Computed values

HfSSe, sheet; rev-vdW-DF2; E_vac − E_VBM: 6.00 eV
CdSeMoO6, sheet, +0.5% biaxial strain in its plane; DFT (r2SCAN); E_vac − E_VBM: 8.86 eV
SnPtS4, ultrathin sheet, +3% uniaxial strain along a shortest lattice vector; DFT (r2SCAN); E_vac − E_VBM: 6.55 eV
SnS2 (tin disulfide), ultrathin sheet, +1% biaxial strain in its plane; TPSS; E_vac − E_VBM: 6.94 eV